DFT results

wurtzite-structure AlN containing 16.7 at.% magnesium and 16.7 at.% titanium relative to total cations, Al32Mg8Ti8N48 SQS (one configuration), (0001) film strained biaxially by +2%, homogeneous +P to -P or reverse switching through the layered hexagonal structure by PBEsol (remark: the same calculation in r2SCAN+rVV10 missed its lab check; real films switch at far lower fields) -> intrinsic switching field from the maximum slope of the energy path, forward 11.8 MV/cm, E_c (intrinsic, max. path slope, backward) 11.4 MV/cm
ZrO2:(La,F) in the polar Pca2₁ phase, 6.25% cation-site La and 3.12% anion-site F, zero stress, single Zr30La2O62F2 SQS, homogeneous polarization switching via the tetragonal phase by PBEsol (remark: the same calculation in r2SCAN+rVV10 missed its lab check; real films switch at far lower fields) -> intrinsic switching field from the maximum slope of the energy path, forward 7.8 MV/cm, E_c (intrinsic, max. path slope, backward) 7.3 MV/cm
wurtzite ZnO with Be on 25% of the cation sites, (0001) film at 0% biaxial strain, one quasi-random Zn36Be12O48 cell, uniform polarization reversal through the layered hexagonal structure by r²SCAN+rVV10 (remark: this method missed its lab check; real films switch at far lower fields) -> intrinsic switching field from the maximum slope of the energy path, forward 30.3 MV/cm, E_c (intrinsic, max. path slope, backward) 31.9 MV/cm
Pca2₁ Hf0.5Zr0.5O2 with 12.5% Ho on cation sites, compensated by vacancies on 3.12% of O sites, cell relaxed to zero stress, single Hf14Zr14Ho4O62 SQS, all units switched together through Pbcm, oxygen penetrating the cation planes by r²SCAN+rVV10 (remark: this method missed its lab check; real films switch at far lower fields) -> intrinsic switching field from the maximum slope of the energy path, forward 21.2 MV/cm, E_c (intrinsic, max. path slope, backward) 29.4 MV/cm
wurtzite-structure ZnO containing 4.17 at.% sodium and 4.17 at.% yttrium relative to total cations, zero stress, one Zn44Na2Y2O48 SQS supercell, coherent switching path through the planar layered-hexagonal structure by r²SCAN (remark: the same calculation in r2SCAN+rVV10 missed its lab check; real films switch at far lower fields) -> intrinsic switching field from the maximum slope of the energy path, forward 16.0 MV/cm, E_c (intrinsic, max. path slope, backward) 15.6 MV/cm
Cd-substituted wurtzite ZnO (25% cation-site substitution), Zn36Cd12O48 SQS (one configuration), (0001) film strained biaxially by +1%, homogeneous +P to -P or reverse switching through the layered hexagonal structure by r²SCAN+rVV10 (remark: this method missed its lab check; real films switch at far lower fields) -> intrinsic switching field from the maximum slope of the energy path, forward 21.6 MV/cm, E_c (intrinsic, max. path slope, backward) 21.7 MV/cm
wurtzite-structure Al0.75Sc0.25N containing 4.17 at.% calcium and 4.17 at.% silicon relative to total cations, zero stress, one Al32Sc12Si2Ca2N48 SQS supercell, coherent switching path through the planar layered-hexagonal structure by r²SCAN (remark: the same calculation in r2SCAN+rVV10 missed its lab check; real films switch at far lower fields) -> intrinsic switching field from the maximum slope of the energy path, forward 20.7 MV/cm, E_c (intrinsic, max. path slope, backward) 18.3 MV/cm
wurtzite-structure GaN containing 16.7 at.% magnesium and 16.7 at.% silicon relative to total cations, Ga32Mg8Si8N48 SQS (one configuration), (0001) film strained biaxially by 0%, homogeneous +P to -P or reverse switching through the layered hexagonal structure by r²SCAN (remark: the same calculation in r2SCAN+rVV10 missed its lab check; real films switch at far lower fields) -> intrinsic switching field from the maximum slope of the energy path, forward 42.6 MV/cm, E_c (intrinsic, max. path slope, backward) 43.7 MV/cm
Pca2₁ ZrO2 with 6.25% Ga on cation sites, compensated by vacancies on 1.56% of O sites, (111) epitaxial film, biaxial strain of -1%, alloy modelled by one Zr30Ga2O63 SQS, spatially uniform switching by oxygen transit through the metal planes, via Pbcm by r²SCAN (remark: the same calculation in r2SCAN+rVV10 missed its lab check; the polar phase is strongly distorted; real films switch at far lower fields) -> intrinsic switching field from the maximum slope of the energy path, forward 15.3 MV/cm, E_c (intrinsic, max. path slope, backward) 13.1 MV/cm
ferroelectric ZrO2 (space group Pca2_1) doped with aluminum at 12.5% of the cation sites in clusters of neighboring atoms and compensated by vacancies at 3.12% of the oxygen sites, Zr28Al4O62 cell at zero stress, coherent polarization reversal along the Pbcm pathway, O ions moving across the cation planes by PBEsol (remark: the same calculation in r2SCAN+rVV10 missed its lab check; real films switch at far lower fields) -> intrinsic switching field from the maximum slope of the energy path, forward 14.2 MV/cm, E_c (intrinsic, max. path slope, backward) 11.4 MV/cm
Pca2₁ ZrO2 with La on 6.25% and Ta on 6.25% of the cation sites, (001) layer under equibiaxial strain of +2%, one Zr28La2Ta2O64 special quasi-random cell, domain-wall-free polarization reversal through the tetragonal phase by r²SCAN+rVV10 (remark: this method missed its lab check; probably an upper bound; the tetragonal structure is distorted; real films switch at far lower fields) -> intrinsic switching field from the maximum slope of the energy path, forward 25.1 MV/cm, E_c (intrinsic, max. path slope, backward) 26.7 MV/cm
Pca2₁ ZrO2 with Ba on 6.25% and Nb on 12.5% of the cation sites, fully relaxed at zero stress, one Zr26Nb4Ba2O64 special quasirandom structure, uniform switching path that exchanges the polar and spacer layers by LDA (remark: the same calculation in r2SCAN+rVV10 missed its lab check; real films switch at far lower fields) -> intrinsic switching field from the maximum slope of the energy path, forward 11.2 MV/cm, E_c (intrinsic, max. path slope, backward) 8.2 MV/cm
polar orthorhombic (Pca21) Hf0.5Zr0.5O2 with Sn on 6.25% of the cation sites, (001) film at +2% biaxial strain, one quasi-random Hf15Zr15Sn2O64 cell, uniform polarization reversal with oxygen crossing the cation planes, through Pbcm by r²SCAN+rVV10 (remark: this method missed its lab check; real films switch at far lower fields) -> intrinsic switching field from the maximum slope of the energy path, forward 15.0 MV/cm, E_c (intrinsic, max. path slope, backward) 15.1 MV/cm
wurtzite-structure GaN containing 8.33 at.% calcium and 8.33 at.% titanium relative to total cations, Ga40Ca4Ti4N48 SQS (one configuration), (0001) film strained biaxially by +2%, homogeneous +P to -P or reverse switching through the layered hexagonal structure by r²SCAN (remark: the same calculation in r2SCAN+rVV10 missed its lab check; real films switch at far lower fields) -> intrinsic switching field from the maximum slope of the energy path, forward 29.0 MV/cm, E_c (intrinsic, max. path slope, backward) 27.6 MV/cm
Pca2₁ ZrO2 with La on 6.25% and W on 3.12% of the cation sites, fully relaxed at zero stress, one Zr29La2WO64 special quasirandom structure, uniform switching path that exchanges the polar and spacer layers by PBEsol (remark: the same calculation in r2SCAN+rVV10 missed its lab check; real films switch at far lower fields) -> intrinsic switching field from the maximum slope of the energy path, forward 6.3 MV/cm, E_c (intrinsic, max. path slope, backward) 7.3 MV/cm
polar orthorhombic ZrO2 (Pca2₁) with N on 3.12% of anion sites, charge-compensated by vacancies on 1.56% of O sites, Zr32O61N2 supercell of a (111) film at 0% biaxial strain, uniform switching path through Pbcm with oxygen crossing the cation planes by LDA (remark: the same calculation in r2SCAN+rVV10 missed its lab check; real films switch at far lower fields) -> intrinsic switching field from the maximum slope of the energy path, forward 16.3 MV/cm, E_c (intrinsic, max. path slope, backward) 15.9 MV/cm